Calculated properties

With PBEsol + a wind-force scattering model, we obtain for the vacancy-mediated jump of one Nb solute atom into an adjacent vacant Ru site in Ru [P6₃/mmc, no. 194] (2.7 Å jump with fractional vector 1, 1, 0) (remark: the same calculation in r2SCAN missed its lab check; its sign is often wrong in transition metals) an electron-wind coefficient K, the wind's effective charge times the resistivity (negative if pushed along the electron flow) (current along the jump) of 102 μΩ cm.
Calculations on wz-AlN:Zn,W with 12.5% Zn and 4.17% W as percentages of all cation sites (stress-free, one quasi-random Al40Zn6W2N48 cell) with LDA yield a longitudinal sound speed along c at open circuit of 9.10 km/s.
With PBEsol on HSE06 geometries, we obtain for interstitial Ti in monoclinic HfO2 [P21/c] (charge -1, spin 1/2, about C1 symmetry, nucleus: Hf with 7 O at 2.03 to 2.27 Å, 5.09 Å from the atom with the most spin) a net spin on the atom (in its Voronoi cell) of 0.010 electrons.
With r²SCAN, we obtain for wurtzite Al₀.₆₇Sc₀.₃₃N with 16.7% Y on the cation sublattice ((0001) film at -1% biaxial strain, one quasi-random Al24Sc16Y8N48 cell, single domain) (remark: not checked against measurements) an elastic constant C11 of 258 GPa, an elastic constant C12 of 148 GPa, an elastic constant C13 of 130 GPa, an elastic constant C33 of 185 GPa and an elastic constant C44 of 86 GPa.
Calculations on a Ga atom (with a share of the trapped electrons; neighbours O at 1.87, 1.90 and 1.91 Å; nearest metal Zn at 2.51 Å; 3.59 Å from the defect) at an O vacancy holding one H (charge -1; as H on metal; the missing O was bonded to 2 In, 1 Ga and 1 Zn; nearest metals In at 2.0 Å, In at 2.2 Å, Ga at 2.2 Å, Zn at 2.3 Å and Ga at 3.5 Å) in amorphous 1:3:2 indium-gallium-zinc oxide with r²SCAN (remark: not checked against measurements; a learned potential made the glass; metals trap two of the electrons, and in HSE06 such forms are almost never as stable as charge +1; without the cell's charged background, about 0.2 eV higher per unit of positive charge; with the core hole its sign may differ) yield an initial-state Ga 1s binding-energy shift (relative to its element's mean in the defect-free film) of 0.62 eV and an initial-state Ga 1s binding-energy shift (relative to the same atom without the defect) of 0.44 eV.
With rev-vdW-DF2//r²SCAN+rVV10, we obtain for the reaction [C2H3O2]* + Ru(C6H6)(chd) → [C2H3O2]Ru(C6H6)* + chd (Ru(C6H6)(chd) = (benzene)(1,3-cyclohexadiene)ruthenium) at a full inhibitor layer of acetic acid (bound by AcOH + OH* → C2H3O2* + H2O; 3.4 per nm²) on non-crystalline SiO₂ with 4.1 surface OH groups per square nanometer (1.45 nm² cell) (remark: not checked against measurements; from a constrained structure, not a true saddle; one patch of a glass that a learned potential made; the products lie above the transition state; the slab has a lower form) a transition-state energy (relative to the separated reactants) of 2.34 eV.
With r²SCAN, we obtain for a substitutional Mg dopant in Si-I (in its lowest form at each charge) a transition level above valence band (-1/-2) of 0.59 eV, a pressure coefficient of the transition level's height above the valence band (-1/-2) of -2 meV/GPa and a pressure coefficient of the transition level's depth below the conduction band (-1/-2) of -15 meV/GPa.
With r²SCAN-D4/SMD//B3LYP-D4, we obtain for the oxidation of the Si–Ge bond in the SiGe cluster model SiH₂(OH)-GeH₃ by H₂O₂ in aqueous solution (3 further explicit waters, etchant at 1 mol/L, multistep oxidation) (remark: this method missed its lab check; ωB97M-V's barriers for Ge and SiGe are far above those from measured etch rates) a Gibbs energy barrier at 25 °C (largest rise from the reactants or any minimum reached first) of 65.3 kJ/mol and a log10 of the Eyring rate per bond in s⁻¹ (25 °C, 1 mol/L of etchant) of 1.4.
With rev-vdW-DF2, we obtain for the elementary step AlHCl* + * → AlCl* + H* on Rh(111) (remark: this method puts whole depositions too far uphill; a bond is so stretched that an adsorbate may be little more than its pieces) a reaction energy (each species adsorbed separately) of -0.08 eV.
Calculations on ferroelectric Pca21-phase HfO₂ with uncompensated V_O (6.25% of O sites) (stress-free, Hf32O60 cell) with GGA-PBEsol (remark: not checked against measurements) yield a Hill bulk modulus of 196 GPa and a Hill shear modulus of 107 GPa.
Calculations on reacted PhSH (split into C6H5S (on Zr) and H (on O)) on hydroxylated monoclinic ZrO₂(-111) surface (4.5 bridging OH/nm²) (coverage 0.75 per nm²) with r²SCAN on r²SCAN+rVV10 geometries (remark: other products may be lower) yield a shift of the vacuum level by the adsorbate (relative to the adsorbate-free surface) of 0.28 eV.
Calculations on a Janus MoSSe monolayer (S-Mo-Se, Se facing up) on a single MoSe₂ layer in AbA CbC registry (sites lettered from the bottom, anions in capitals, strained to a common lattice) with rev-vdW-DF2 (remark: not checked against measurements) yield an electrostatic potential step (vacuum above minus below) of 607.6 mV, an interlayer shear mode of rigid layers of 15.2 cm-1 and an interlayer breathing mode of rigid layers of 28.9 cm-1.
Calculations on an O atom (bonded to 2 Ga and 1 Zn; 2.53 Å from the defect) at interstitial H (charge -1; as a hydroxyl; nearest metals Ga at 2.4 Å, Ga at 2.5 Å, In at 2.6 Å, Zn at 3.0 Å and In at 3.1 Å) in amorphous In-Ga-Zn oxide (In:Ga:Zn = 5:1:3) with r²SCAN (remark: such values missed their lab check; a learned potential made the glass; it may ionize in a larger cell; metals trap two of the electrons, and in HSE06 such forms are almost never as stable as charge +1; includes a lasting rearrangement of the glass) yield a quadrupole coupling C_Q of ¹⁷O of 3.93 MHz and a field-gradient asymmetry η of 0.44.
With ωB97M-V//ωB97X-D3(BJ), we obtain for gaseous Nb(SH)4⁻ (anion of: tetrakis(sulfanyl)niobium) (remark: a ground state's spin is unsure) a ground-state spin multiplicity of 3.
With scalar-relativistic CCSD(T), we obtain for a single gas-phase pair of neutral Ba and Re atoms (lowest electronic state found, head-on collision, by centre-of-mass energy) (remark: not checked against measurements; lacks spin-orbit coupling, which matters here) a distance of closest approach (at 1 eV) of 2.119 Å, a distance of closest approach (at 3 eV) of 1.978 Å, a distance of closest approach (at 10 eV) of 1.763 Å, a distance of closest approach (at 30 eV) of 1.538 Å and a distance of closest approach (at 100 eV) of 1.268 Å.
With r²SCAN+rVV10//rev-vdW-DF2, we obtain for BNi₃ [Pnma, no. 62] (remark: not checked against measurements) a harmonic enthalpy of formation at 298 K of -0.250 eV/atom.
Calculations on a single gas-phase pair of neutral K and Bi atoms (lowest electronic state found, classical scattering by the repulsive part of the potential, by centre-of-mass energy) with scalar-relativistic Hartree-Fock (remark: not checked against measurements) yield a momentum-transfer cross section (at 100 eV) of 5.29 Å², a momentum-transfer cross section (at 300 eV) of 3.13 Å², a momentum-transfer cross section (at 1000 eV) of 1.63 Å² and a momentum-transfer cross section (at 3000 eV) of 0.833 Å².
With optB88-vdW//rev-vdW-DF2, we obtain for the reaction Co(EtCp)2* → Co(cyclo[C(CHCH3)CHCHCHCH])(EtCp)* + H* on Co(0001) (remark: this method puts whole depositions too far uphill) a reaction energy (each species adsorbed separately) of -0.48 eV.
With CCSD(T)//ωB97X-D3(BJ), we obtain for the gas-phase dissociative electron attachment e⁻ + ZnMe(CF3) → Zn(CF3)⁻ + CH3 (remark: not checked against measurements) a thermochemical threshold energy at 0 K of 1.45 eV.
With B2GP-PLYP-D3(BJ)//ωB97X-D3(BJ), we obtain for dissociative electron attachment to gas-phase SnCl(NH₂) producing SnCl⁻ and NH₂ (remark: not checked against measurements) a thermochemical threshold energy at 0 K of 1.95 eV.
With ωB97M-V//ωB97X-D3(BJ), we obtain for the gas-phase dissociative electron attachment e⁻ + Ru(allyl)Br → Ru(allyl) + Br⁻ (remark: not checked against measurements) a thermochemical threshold energy at 0 K of 0.26 eV.
Calculations on the gas-phase dissociative ionization e⁻ + PdH(acac) → Pd(acac) + H⁺ + 2 e⁻ (acac: acetylacetonato) with PBE0-D3(BJ)//ωB97X-D3(BJ) (remark: not checked against measurements) yield a thermochemical threshold energy at 0 K of 15.79 eV.
With r²SCAN ΔSCF, we obtain for an In atom (with a share of the trapped electrons; neighbours O at 2.22, 2.25, 2.28 and 2.35 Å; nearest metal In at 3.03 Å; 1.52 Å from the defect) at an O vacancy (charge 0; the missing O was bonded to 2 In and 1 Ga; nearest metals In at 1.5 Å, In at 1.6 Å, Ga at 2.9 Å, Ga at 3.1 Å and In at 3.4 Å) in amorphous In-Ga-Zn oxide (In:Ga:Zn = 3:1:2) (remark: not checked against measurements; a learned potential made the glass; it may ionize in a larger cell; includes a lasting rearrangement of the glass) a core-level In 3d binding-energy shift (relative to its element's mean in the defect-free film) of -0.38 eV.
Calculations on the reaction N-MoF5* + NH3 → N-MoF4(NH2)* + HF (co-reactant's ligand exchange; following N-H* + MoF6 → N-MoF5* + HF; the grafted Mo is bonded to one N of the surface; one surface proton has also moved) on β-Si3N4(0001) with 6.0 NH2 and 6.0 NH per nm² (1.50 nm² cell) with RPBE//r²SCAN+rVV10 (remark: r2SCAN+rVV10 missed its lab check on barriers; the saddle may be that of another motion) yield an activation barrier (from the adsorbed state) of 0.79 eV, a transition-state energy (relative to the separated reactants) of 0.83 eV, a reverse barrier (from the adsorbed products) of 0.24 eV and an overall barrier (largest rise from any state to a later one, desorption included) of 0.83 eV.
With ωB97M-V without VV10//ωB97X-D3(BJ), we obtain for gaseous Ni(CO)3(NH3) (name: amminetricarbonylnickel) a dipole moment of 4.73 D.
Calculations on the ALD surface step Cu(CH₃N(CH₃)CH₂CH(CH₂)O)* → Cu* + CH₃N(CH₃)CH₂CH(CH₂)O* on the Al-terminated θ-CuAl₂(001) slab with optB88-vdW//rev-vdW-DF2 (remark: the same calculation in rev-vdW-DF2 missed its lab check) yield an activation barrier from the adsorbed reactant of 0.51 eV.
Calculations on gaseous Mo(EtCp)(CO) (name: carbonyl(ethylcyclopentadienyl)molybdenum) with binary-encounter-Bethe (BEB) theory on Hartree-Fock orbitals with an ωB97M-V threshold (remark: not checked against measurements; Hartree-Fock's electronic state may differ from DFT's) yield an electron-impact ionization rate coefficient (Maxwellian electrons, kT = 2 eV) of 1.8e-15 m³/s, an electron-impact ionization rate coefficient (Maxwellian electrons, kT = 3 eV) of 9e-15 m³/s, an electron-impact ionization rate coefficient (Maxwellian electrons, kT = 5 eV) of 4.2e-14 m³/s and an electron-impact ionization rate coefficient (Maxwellian electrons, kT = 10 eV) of 1.8e-13 m³/s.
With r²SCAN with spin–orbit coupling + Boltzmann transport with a constant mean free path, we obtain for AgSb₃Zr₅ [P6₃/mcm, no. 193] (r2SCAN structure) (remark: the same calculation in r2SCAN missed its lab check; so anisotropic that a polycrystal's value can lie far from the mean) an apparent carrier density from the size of the mean Hall coefficient at 295 K of 0.569 ×10²² cm⁻³ and a Hall mobility at 295 K per nm of mean free path of 4.16 cm²/(V s).
With r²SCAN, we obtain for O-site P in paratellurite (O₂Te) (remark: this charge state isn't settled) a Bader charge of the P atom (defect charge +5) of 3.06 e, a Bader charge of the P atom (defect charge +4) of 3.01 e, a Bader charge of the P atom (defect charge +2) of 1.98 e and a Bader charge of the P atom (defect charge -1) of -0.58 e.
With RPBE//r²SCAN+rVV10, we obtain for the reaction Zr* + 4 F* + 4 Sn(acac)2(g) → Zr vacancy + Zr(acac)4(g) + 4 SnF(acac)(g) at a top Zr atom (originally bonded to 6 F) on ZrF₄ (β polymorph), (100) surface (1.54 nm² cell) (remark: r2SCAN+rVV10 missed its lab check on which materials etch) an overall reaction energy per atom removed of 0.36 eV.
With r²SCAN, we obtain for F on O's site in amorphous In-Ga oxide (In:Ga = 2:1) (charge -1, as a fluoride ion, with two electrons trapped near it, with F bonded to Ga at 1.92 Å, In at 2.28 Å, In at 2.45 Å) (remark: a learned potential made the glass; in a larger cell the conduction band may take its electrons) a highest harmonic wavenumber of the defect's atoms, with the host held of 382 cm-1 and a Bader charge of that F of -0.79 e.
Calculations on an O self-interstitial in A-type La₂O₃ (charge -2) with r²SCAN (remark: such values missed their lab check) yield an initial-state O 1s binding-energy shift from the perfect crystal (one atom 0.0 Å from the defect's centre) of -1.23 eV, an initial-state O 1s binding-energy shift from the perfect crystal (mean over 6 atoms 2.6 Å from the defect's centre) of -0.23 eV, an initial-state O 1s binding-energy shift from the perfect crystal (mean over 2 atoms 3.1 Å from the defect's centre) of -0.10 eV and an initial-state O 1s binding-energy shift from the perfect crystal (mean over 2 atoms 4.6 Å from the defect's centre) of -0.23 eV.